Calculated properties

With r2SCAN+rVV10, we obtain for Ba2MgIn3 in Cm a shear modulus of elasticity of 22 GPa and a Young's modulus of 54 GPa.

With r2SCAN+rVV10, we obtain for β-cadmium oxalate a shear modulus of elasticity of 29 GPa and a Young's modulus of 75 GPa.

Calculations on AgGaSnS4 in I-4 with r2SCAN+rVV10 yield a shear modulus of elasticity of 16 GPa and a Young's modulus of 43 GPa.

Calculations on V2Cr2C3 in Cmcm with r2SCAN meta-GGA yield a shear modulus of elasticity of 155 GPa and a Young's modulus of 382 GPa.

Calculations on Fe17O18 in P-1 with r2SCAN+U yield a shear modulus of elasticity of 64 GPa and a Young's modulus of 171 GPa.

Calculations on CaLaPt8B2 in P6/mmm with r2SCAN meta-GGA yield a shear modulus of elasticity of 70 GPa and a Young's modulus of 186 GPa.

With r2SCAN meta-GGA, we obtain for Ag5In2Cl12 in P-1 a shear modulus of elasticity of 7 GPa and a Young's modulus of 19 GPa.

With r2SCAN meta-GGA, we obtain for MgTi4Co5 in R-3m a shear modulus of elasticity of 91 GPa and a Young's modulus of 227 GPa.

With r2SCAN meta-GGA, we obtain for Mg8V5O16 in C2/m a shear modulus of elasticity of 102 GPa and a Young's modulus of 251 GPa.

Calculations on Ti3MnFe2Co2 in R-3m with r2SCAN meta-GGA yield a shear modulus of elasticity of 90 GPa and a Young's modulus of 228 GPa.

With r2SCAN+rVV10, we obtain for CuIn3P2S2 in P-4m2 a shear modulus of elasticity of 29 GPa and a Young's modulus of 77 GPa.

With r2SCAN meta-GGA, we obtain for Ba2AgInO4 in P4/mmm a shear modulus of elasticity of 27 GPa and a Young's modulus of 75 GPa.

With r2SCAN meta-GGA, we obtain for Y4NiGa3 in Pmm2 a shear modulus of elasticity of 33 GPa and a Young's modulus of 85 GPa.

Calculations on HgCdPCl in Pna21 with r2SCAN+rVV10 yield a shear modulus of elasticity of 7 GPa and a Young's modulus of 18 GPa.

With r2SCAN meta-GGA, we obtain for alpha-zinc chloride a shear modulus of elasticity of 7 GPa and a Young's modulus of 17 GPa.

With r2SCAN+rVV10, we obtain for KPrTe2 in R-3m a shear modulus of elasticity of 19 GPa and a Young's modulus of 46 GPa.